Calculated properties

LDA predicts that a (11-20)-oriented hexagonal Zr2N2Te surface (P6_3/mmc) (slab thickness = 7.3 Å) has an ionization potential of 5.23 eV. r²SCAN gives a sheet of HfSeTe (Cm) (2 layers) an ionization potential of 4.92 eV. BLYP predicts that a (110)-oriented orthorhombic WTiO4 surface (Pmc2_1) (slab thickness = 7.2 Å) has an ionization potential of 4.43 eV. r²SCAN+D3(BJ) gives a (010)-oriented monoclinic Cu2HfS3 surface (P2_1/m) (slab thickness = 9.1 Å) an ionization potential of 5.25 eV. PBEsol gives the (110) surface of CdSiSb2 (I-42d) (6.7 Å film) an ionization potential of 4.83 eV. HISS gives a (11-20)-oriented trigonal NaNiO6I surface (P312) (slab thickness = 7.4 Å) an ionization potential of 9.48 eV. r²SCAN+D3(BJ)-ATM gives a (100)-oriented orthorhombic ordered Zr0.75Ti0.25O2 surface (Cmmm) (slab thickness = 10.1 Å) an ionization potential of 7.38 eV. r²SCAN+D3(BJ)-ATM predicts that a (010)-oriented monoclinic FrSeO2F surface (P2_1/m) (slab thickness = 13.2 Å) has an ionization potential of 6.75 eV. HSE06 gives a (010)-oriented monoclinic ordered GaP0.75Sb0.25 surface (Cm) (slab thickness = 5.9 Å) an ionization potential of 5.58 eV. LDA gives a (11-20)-oriented trigonal InAl2NAs2 surface (P3m1) (slab thickness = 7.7 Å) an ionization potential of 5.50 eV. HISS+SOC predicts that a (110)-oriented monoclinic Cs2Zn2STe2 surface (C2/m) (slab thickness = 8.2 Å) has an ionization potential of 4.41 eV. r²SCAN predicts that a (010)-oriented orthorhombic ordered Sc0.4In0.2Al0.4N surface (Imm2) (slab thickness = 8.8 Å) has an ionization potential of 4.26 eV. LDA predicts that the (010) surface of InSb3Se6 (P21/m) (4.1 Å film) has an ionization potential of 5.19 eV. mBEEF predicts that a (001)-oriented orthorhombic Ba5P4 surface (Cmce) (slab thickness = 16.7 Å) has an ionization potential of 2.25 eV. r²SCAN predicts that a (001)-oriented cubic CaSnF6 surface (Fm-3m) (slab thickness = 4.2 Å) has an ionization potential of 9.38 eV. TPSS predicts that a (100)-oriented orthorhombic BaMgY2O5 surface (Immm) (slab thickness = 7.5 Å) has an ionization potential of 4.00 eV. HSEsol predicts that a (010)-oriented monoclinic ScInZnSe3 surface (P2_1/m) (slab thickness = 7.8 Å) has an ionization potential of 5.25 eV. HSE06@PBE predicts that the (010) surface of GeSiO4 (Pc) (21.2 Å film) has an ionization potential of 9.39 eV. r²SCAN gives the (010) surface of Ga5NPAs3 (Cm) (3.8 Å film) an ionization potential of 5.76 eV. HSE06 predicts that a (100)-oriented monoclinic Ba2Si3O8 surface (P2_1/c) (slab thickness = 12.4 Å) has an ionization potential of 6.42 eV. PBEsol gives the (100) surface of Eu2CN2Cl2 (C2/m) (9.4 Å film) an ionization potential of 1.78 eV. HISS gives a (110)-oriented orthorhombic CsKAgSb surface (Ama2) (slab thickness = 5.1 Å) an ionization potential of 2.41 eV. r²SCAN+rVV10 gives a (100)-oriented orthorhombic RbBaBr3 surface (Pmmn) (slab thickness = 4.9 Å) an ionization potential of 6.43 eV. HSE06 predicts that a (010)-oriented monoclinic ordered ZnS0.4Se0.2Te0.4 surface (Cm) (slab thickness = 4.0 Å) has an ionization potential of 6.36 eV. vdW-DF3-opt1 gives a 2D sheet of monoclinic GeSbSe (C2/m) (1 layer thick) an ionization potential of 4.68 eV. SCAN+rVV10 gives a (010)-oriented monoclinic BaAgBiSe3 surface (P2_1/m) (slab thickness = 8.5 Å) an ionization potential of 4.97 eV. PBEsol gives a (110)-oriented orthorhombic ordered YSc0.5In0.5N2 surface (Pmm2) (slab thickness = 8.4 Å) an ionization potential of 3.36 eV. LDA gives a 2D sheet of rhombohedral MgSnSi2O6 (R3) (number of layers: 3) (remark: doubtful) an ionization potential of 3.12 eV. r²SCAN predicts that a 2D sheet of monoclinic WSTe (Pm) (number of layers: 2) has an ionization potential of 4.99 eV. HSE06 predicts that a (010)-oriented orthorhombic Ca4AgCuN2 surface (Amm2) (slab thickness = 3.5 Å) has an ionization potential of 2.58 eV. PBEsol gives a nickel-on-lithium substitution in a sheet of LiH2N (12.5% Ni substitution) (remark: doubtful: the cells may differ in a second way, such as a distortion that only some of them made, so their differences needn't come from the stated change) an ionization potential of 3.08 eV. HISS gives a 2D sheet of trigonal Zr3S5Te (P31m) (number of layers: 2) an ionization potential of 6.83 eV.